Simulation summary

1. trigonal Ba3Pt2Zn2As4 (#164), (01-13) surface plane: DFT-r2SCAN vacuum work function 3.45 eV
2. BaW2O4(AsO4)2 (P21/c): DFT-HSE06 calculated direct band gap 5.01 eV, calculated band gap with SOC 4.97 eV
3. monoclinic magnesium thiocyanate (#12): DFT-r2SCAN reflectance at a wavelength of 58.4 nm from time-dependent density functional theory 5.37 %, reflectance at a wavelength of 30.4 nm from time-dependent density functional theory 0.25 %, attenuation length at a wavelength of 58.4 nm from time-dependent DFT 16.7 nm, attenuation length at a wavelength of 30.4 nm from time-dependent DFT 49.7 nm
4. LiVO3 (R3c): DFT-r2SCAN modulus of rigidity (G) 46 GPa, Young's modulus 121 GPa
5. La5In2 (Ibam): r2SCAN+rVV10 density ρ 6.65 g/cc, energy relative to competing phases 41 meV atom⁻¹, energy of cohesion 4.18 eV per atom, total DOS at the Fermi energy 0.98 per eV per atom
6. orthorhombic HoRu2SiC (#63): phonons alone in r2SCAN, at 300 K electron MFP at 300 K (r²SCAN, incl. SOC correction if any) 4.9 nm, resistivity due to electron-phonon scattering at 300 K 37.80 micro-ohm cm
7. tetragonal CuIn2PS2 (#119): DFT-HSE06 calculated direct band gap 1.01 eV
8. ErRu2IrB2 (Cmmm): r2SCAN, with independent particles film k at 365 nm 2.67, thin-film refractive index (n) at λ = 365 nm 2.89
9. rhombohedral LiSn3AsTe5 (#160): DFT-HSE06 total magnetic moment per atom 0.00 μB per atom
10. Ba2SnIrO6 (Fm-3m): DFT-r2SCAN maximum magnetic moment on an individual atom 0.44 μB, saturation magnetization 0.09 T, Fermi-level spin polarization magnitude 99 %, energy of the lowest non-ferromagnetic order relative to the ferromagnetic state 26 meV per magnetic atom
11. triclinic Fe2GeO5 (#2): PBEsol+DMFT at 600 K with no U on the anions, paramagnetic, at long wavelengths long-wavelength refractive index from DMFT 1.93
12. BaBi2Nb2O9 (Cmc21): HSEsol, of the electrons alone, at long wavelengths birefringence δ 0.014, refractive index n 2.261